{"formula": "calcium magnesium antimonide CaMg₂Sb₂", "sg": "P3̄m1", "xc": "DFT-HSE06", "calculated smallest direct band-gap energy Eg,dir [eV]": 2.00, "theoretical density [g/cm3]": 3.87, "experiment": "density 3.95 g/cm³ (Al2CaSi2 type, direct density measurement)"}
{"formula": "intermetallic CsCaBi", "sg": "Pnma", "xc": "HSEsol", "calculated smallest direct band-gap energy Eg,dir [eV]": 1.72, "theoretical density [g/cm3]": 5.23, "E_hull (compound itself excluded from the hull) [meV/atom]": 62}
{"formula": "LiIO4", "sg": "P2/c", "xc": "DFT-HSE06", "calculated smallest direct band-gap energy Eg,dir [eV]": 2.95}
{"formula": "Mg2P2Se6", "sg": "R-3", "xc": "HSE06+D3", "calculated smallest direct band-gap energy Eg,dir [eV]": 3.00, "theoretical density [g/cm3]": 4.33, "E_hull (compound itself excluded from the hull) [meV/atom]": -91}
{"formula": "C₆O₂N₄S₂", "sg": "P1̄", "xc": "r²SCAN+D4", "calculated smallest direct band-gap energy Eg,dir [eV]": 2.38}
{"formula": "TeI6", "sg": "P21/m", "xc": "DFT-HSE06", "calculated smallest direct band-gap energy Eg,dir [eV]": 1.51}
{"formula": "Cs₇Co₂Cl₆F₅", "sg": "P4/mmm", "xc": "DFT-r2SCAN", "calculated smallest direct band-gap energy Eg,dir [eV]": 1.86}
{"formula": "La2ZrSeS4", "sg": "Pbam", "xc": "DFT-HSE06", "calculated smallest direct band-gap energy Eg,dir [eV]": 0.68}
{"formula": "Sr₂LaAsO₆", "sg": "Fm3̄m", "xc": "r²SCANh", "calculated smallest direct band-gap energy Eg,dir [eV]": 5.63, "theoretical density [g/cm3]": 5.71, "E_hull (compound itself excluded from the hull) [meV/atom]": 160}
{"formula": "monoclinic Na₃VF₆", "xc": "r²SCAN+U", "calculated smallest direct band-gap energy Eg,dir [eV]": 1.87}
{"formula": "Na2PdS2", "sg": "Cmc21", "xc": "r²SCANh", "calculated smallest direct band-gap energy Eg,dir [eV]": 2.41, "theoretical density [g/cm3]": 3.62, "E_hull (compound itself excluded from the hull) [meV/atom]": -31}
{"formula": "potassium tin arsenide KSnAs", "sg": "P6₃mc", "xc": "DFT-HSE06", "calculated smallest direct band-gap energy Eg,dir [eV]": 0.80}